We ran r2SCAN+rVV10 on trigonal KW7N12(0001) surface in #162 and found that its vacuum work function is 2.72 eV.
When Ca9Ir in P-3m1 is calculated with DFT-r2SCAN, the shear modulus is 8 GPa and the modulus of elasticity is 21 GPa.
When Fe2Co2NiAl5 in P4/mmm is calculated with DFT-r2SCAN, the ΔH_f is -0.43 eV/atom.
When CrSn3Ge12Te16 in R3m is calculated with DFT-r2SCAN, the ρ is 5.99 g/cm³, the energy of cohesion is 3.07 eV/atom and the N(E_F) is 0.096 per eV per atom.
When cubic AcSCl(111) surface in #216 is calculated with DFT-r2SCAN (remark: may be polar), the surface formation energy is 0.56 J/m2.
We ran DFT-r2SCAN on tetragonal NaLi3O2 in #129 and found that its ρ is 2.35 g/cm³, its energy above the lowest-energy combination of other phases is 9 meV atom⁻¹ and its energy of cohesion is 3.73 eV/atom.
We ran DFT-r2SCAN on rhombohedral Ti6C5Sb in #160 and found that its ΔH_f is -0.90 eV/atom.
We ran DFT-r2SCAN on ScNbSi in I4/mmm and found that its ρ is 4.97 g/cm³, its energy of cohesion is 5.71 eV/atom and its N(E_F) is 0.765 per eV per atom.
When orthorhombic ZrZnGe(210) surface in #62 (slab: large) is calculated with DFT-r2SCAN, the E_ad of H using r²SCAN is -0.30 eV.
When orthorhombic MnCo2Sn3(001) surface in #65 is calculated with DFT-r2SCAN (remark: on the MnCo2Sn side of (001), next to Co and Mn), the energy of dissociatively adsorbed H2O with adjacent fragments, using the r²SCAN functional is -1.21 eV.
When triclinic Mg6MoTe35O78 in #1 is calculated with DFT-HSE06, the calculated E_g is 2.38 eV.
We ran r2SCAN+U on triclinic Mg4W3O14 in #2 and found that its ΔH_f is -2.47 eV/atom.
We ran r2SCAN+U on GdTiO3 in Pnma and found that its incompressibility is 188 GPa.
We ran r2SCAN+U on Fe2SiO4 olivine(010) surface (on: cation) and found that its energy change upon H2O adsorption on a metal or metalloid ion is -0.97 eV, its energy change upon NH3 adsorption on a metal or metalloid ion is -1.21 eV and its H2O adsorption energy minus NH3 adsorption energy on a metal/metalloid cation is 0.24 eV.
When tetragonal HfPt5Sn in #123 is calculated with DFT-r2SCAN, the ΔH_f is -0.87 eV/atom.
We ran DFT-r2SCAN on orthorhombic Er3Ru2GaGe2 in #36 and found that its atomic volume is 19.5 Å3/atom.
We ran r2SCAN+rVV10 on monoclinic Sn2Se3 in #11 and found that its total magnetic moment per atom is 0.00 μB per atom.
We ran r2SCAN+rVV10 on orthorhombic LiCd2InSe2S2(010) surface in #26 and found that its semilocal IP is 5.89 eV and its EA (semi-local DFT) is 4.46 eV.
We ran DFT-r2SCAN on triclinic Al7IrW12O48 in #1 and found that its ΔH_f is -2.42 eV/atom.
We ran r2SCAN+rVV10 on cubic NiRu8Zn7Sb8 in #225 and found that its ΔH_f is -0.20 eV/atom.
We ran r2SCAN+rVV10 on orthorhombic Ni3B(101) surface in #62 (nonmagnetic calculation) and found that its surface formation energy is 2.83 J/m2.
We ran DFT-r2SCAN on tetragonal TiAl2Ge in #119 and found that its atomic volume is 15.3 Å3/atom.
When TiSi7C8 in F-43m is calculated with r2SCAN+rVV10, the incompressibility is 218 GPa.
When ZrTiMo2O10 in P-1 is calculated with r2SCAN+rVV10, the incompressibility is 74 GPa.